Formula & System & Functional & Remark & IR band intensity per simulation cell (electric field along the surface normal) [km/mol] \\
\hline
alpha-cristobalite SiO$_{2}$ (101) surface carrying 4.9 × 10¹⁴ single silanols/cm² & band of the C-C stretch of CH2 bonded to two C (mixed with the bend of CH bonded to two C and Ir; 2 modes per cell) at the reacting site after the step O-H* + Ir(MeCp)(chd) → O-Ir(chd)* + MeCpH (chd = 1,3-cyclohexadiene), cell covering 1.6 square nanometres & r2SCAN+rVV10 & not checked against measurements; the product may have lower forms & 12 \\
Si(110) covered with hydrogen except at the reacting site & band of the Ge-P stretch of PH2 bonded to Ge (one mode per cell) at the reacting site after the step PH3(g) → PH2* + H* (at two bonded surface atoms (bare Ge and bare Ge)), cell covering 1.3 square nanometres & r2SCAN+rVV10 & not checked against measurements; the product may have lower forms & 0.8 \\